{"compound": "Ga2O3 in the amorphous state", "system": "O atom (bonded to 3 Ga; 2.74 Å from the defect) at interstitial H (charge -1; as H on metal; nearest metals Ga at 1.6 Å, Ga at 1.9 Å, Ga at 2.8 Å, Ga at 2.9 Å and Ga at 2.9 Å)", "method": "r²SCAN", "remark": "not checked against measurements; a learned potential made the glass; usually not the lowest form at this charge; without the cell's charged background, about 0.2 eV higher per unit of positive charge; with the core hole its sign may differ", "initial-state contribution to the O 1s binding energy shift from the average over O atoms in the defect-free film [eV]": -0.19, "O 1s BE shift (initial state only, same atom, defective minus pristine) [eV]": -0.05}
{"compound": "(In, Sb) co-doped rutile TiO2 with 4 In and 4 Sb on Ti sites in 8 formula units", "system": "lowest-energy configuration found, relaxed to zero stress, space group P-421m", "method": "GGA-PBEsol", "remark": "not checked against measurements", "theoretical band gap [eV]": 0.64}